Compound; Space group; System; Method; Remark; Result
SrNiGe2; R-3m; -; DFT (PBEsol); -; "resistivity times mean free path, ρλ (in the basal plane) 13.78 10⁻¹⁶ Ω m²; resistivity times mean free path, ρλ (along c) 26.59 10⁻¹⁶ Ω m²"
MgZn5S2Se2Te2; P1, No. 1; -; r2SCAN meta-GGA; -; "highest zone-centre vibration of the computed cell 354.9 cm⁻¹; energy of mixing from Zn3SSeTe and Mg3SSeTe in the Cm structure 18.59 meV/atom"
BaSrBiBr; R-3m, No. 166; -; PET-MAD-S 1.6 (machine-learned potential); -; formation energy -1.74 eV per atom
ordered Ga0.4Al0.6Sb; R3m, No. 160; 4 GPa; r2SCAN meta-GGA; -; volume 27.4 Å³ per atom
Ta10AgAu; C2/m; -; LAK; -; density of states within about 0.4 eV of the Fermi level 0.882 states/eV per atom
Li9NTe3; Pm-3m, No. 221; -; DFT (PBEsol); -; volume 16.9 Å³ per atom
ZrNbWPd; Immm, No. 71; -; DFT (PBEsol); -; density of states within about 0.2 eV of the Fermi level 0.765 states/eV per atom
LaCoZn; P-6m2, No. 187; using the LaIrZn cell parameters; PBEsol+DMFT; -; computed band gap 0.00 eV
CuInSTe; I212121, No. 24; -; DFT (PBEsol); -; formation energy -0.32 eV per atom
Ga3AlN3As; Pm, No. 6; +2.4% isotropic strain within the (001) plane; r2SCAN meta-GGA; -; "lattice constant a 5.608 Å; lattice constant b 3.433 Å; lattice constant c 5.796 Å; density 5.255 g/cm³; mean distance to the nearest neighbour 2.028 Å; shortest distance from As to its first shell of neighbours 2.292 Å"
HgZnTe2; P-4m2; -; HISS; -; computed smallest direct gap 1.199 eV
Zn2Hg4Se5Te; P3m1, No. 156; +3% isotropic strain within the (10-10) plane; Stillinger-Weber (force field); without LO-TO splitting; highest zone-center phonon 302 cm⁻¹
FeCoSi2; C2/m, No. 12; -; optPBE-vdW; -; computed band gap 0.00 eV
Hf2Zr2CN3; P4mm, No. 99; -; PET-OMat-S (machine-learned potential); -; lowest optical phonon at the zone centre (negative if imaginary) 110.2 cm⁻¹
AlSn3Cu2; Fmm2; -1.2% uniaxial strain along [010]; MACE-MPA-0 (machine-learned potential); -; "energy relative to the unstrained cell 0.454 meV/atom; uniaxial stress, positive in tension -0.609 GPa"
SrPd2P4; I4/mmm, No. 139; -; PET-MAD-S 1.6 (machine-learned potential); -; "shear modulus (Hill average) 32.69 GPa; Young's modulus (Hill average) 87.75 GPa; elastic constant C11 166.3 GPa; elastic constant C12 52.45 GPa; elastic constant C13 57.80 GPa; elastic constant C33 164.9 GPa"